DFT results

Formula & Case & Functional & Remark & Thermochemical threshold at 0 K [eV] \\
\hline
gas-phase dissociative ionization e⁻ + SnH2(OMe)2 → SnH2(OMe) + OCH3⁺ (rearranged) + 2 e⁻ & - & r2SCAN-D4//ωB97X-D3(BJ) & not checked against measurements & 10.51 \\
WOCl$_{3}$⁺ + Cl + 2e⁻ channel in electron ionization of gaseous WOCl$_{4}$ & - & B2GP-PLYP-D3(BJ)//ωB97X-D3(BJ) & not checked against measurements & 10.87 \\
the gas-phase dissociative electron attachment e⁻ + SnMe3(dmae) → SnMe2(dmae) + CH3⁻ & dmae: 2-dimethylaminoethoxo & B2GP-PLYP-D3(BJ)//ωB97X-D3(BJ) & not checked against measurements & 2.77 \\
the gas-phase dissociative electron attachment e⁻ + In(SiH3) → In⁻ + SiH3 & - & ωB97M-V//ωB97X-D3(BJ) & not checked against measurements; an atom's spin-orbit lowering may be too small & 1.83 \\
gas-phase dissociative ionization e⁻ + MgCl(NHtBu) → MgCl⁺ + NHtBu + 2 e⁻ & - & r2SCAN-D4//ωB97X-D3(BJ) & not checked against measurements & 10.83 \\
the gas-phase ion-pair formation e⁻ + Mo(NtBu)2Br2 → Mo(NtBu)Br2⁻ + NtBu⁺ (rearranged) + e⁻ & - & r2SCAN-D4//ωB97X-D3(BJ) & not checked against measurements; the double hybrid and the other functionals disagree; a ground state's spin is unsure & 8.83 \\
the gas-phase dissociative ionization e⁻ + IrOCl → IrO + Cl⁺ + 2 e⁻ & - & ωB97M-V//ωB97X-D3(BJ) & not checked against measurements; a ground state's spin is unsure & 16.98 \\
RhBr⁺ + Br + 2e⁻ channel in electron ionization of gaseous RhBr$_{2}$ & - & CCSD(T)//ωB97X-D3(BJ) & not checked against measurements; includes a large, rough spin-orbit shift & 11.29 \\